Task: estimate the r²SCAN+rVV10 result for PdAg2Cl4 (space group Cmce).
Answer: mass per unit volume 4.82 g/cm3, E_hull (compound itself excluded from the hull) 14 meV atom⁻¹ and E_coh 2.97 eV atom⁻¹

Task: estimate the DFT-PBE result for Cs4SrSb2 (space group I-42d).
Answer: V/N 60.9 Å³ per atom

Q: What does r²SCAN+U+rVV10 give for NiCsCl3 (space group Pm-3m)?
A: The net magnetic moment μ is 0.00 μB/atom.

Task: estimate the r²SCAN+rVV10 result for NbBS (space group R3m).
Answer: formation enthalpy -1.07 eV atom⁻¹

Q: What does DFT-r2SCAN give for Ca2KN6 (space group I4/mmm)?
A: The mass per unit volume is 2.69 g/cm3, the E_hull (compound itself excluded from the hull) is 70 meV atom⁻¹, the E_coh is 4.16 eV atom⁻¹ and the N(EF) is 0.51 per eV per atom.

Task: estimate the r²SCAN+rVV10 result for SnPbBr4 (space group Pmc2_1).
Answer: V/N 30.4 Å³ per atom

Experiment gives Ti2Y2O7 (Fd-3m) a density of 5.03 g/cm³.
Q: What does r²SCANh give for pyrochlore Ti2Y2O7?
A: The calculated smallest valence-to-conduction band separation at the same k-point is 4.22 eV, the calculated fundamental gap including spin–orbit effects is 4.21 eV, the mass per unit volume is 5.01 g/cm3 and the E_hull (compound itself excluded from the hull) is 5 meV atom⁻¹.

Task: estimate the r²SCAN+U result for LiWF5 (space group P4/n).
Answer: net magnetic moment μ 0.00 μB/atom

Task: estimate the PBEsol+U+V (U and V by linear response) result for FeBiTlO3Cl (space group P4/nmm) (element: Fe).
Answer: PBEsol+U+V band gap 1.59 eV

Q: What does DFT-PBEsol give for PrInN2 (space group Pna21)?
A: The formation enthalpy is -0.59 eV atom⁻¹.

Task: estimate the r²SCAN+D4 result for HfONH (space group Pnma) (gap: HSE06, wavelength: 589, thickness: 500).
Answer: calculated Kane energy at the minimum direct band gap 0.00 eV

Experiment gives MoNa2O4 (Fd-3m) an optical gap of 4.57 eV (absorption edge from [F(R)hv]^2 plot, UV-Vis diffuse reflectance).
Task: estimate the DFT-HSE06 result for γ-MoNa2O4.
Answer: calculated energy gap 5.66 eV